Simulation summary

We ran r2SCAN+rVV10 on InNi2Co2U [C222_1] and found that its density of states within about 0.4 eV of the Fermi energy is 0.955 states/eV per atom and its total energy with respect to the Imm2-ordered phase is -5.926 meV per atom.
When Sr2FeMoO6 [P4/mmm] (P4/mmm order with 33% unlike pairs) is calculated with DFT-PBEsol, the density of states within about 0.4 eV of the Fermi energy is 0.379 states/eV per atom, the spin polarisation in the vicinity of the Fermi level is -18.10 % and the max. atomic spin moment m_s is 2.978 μ_B.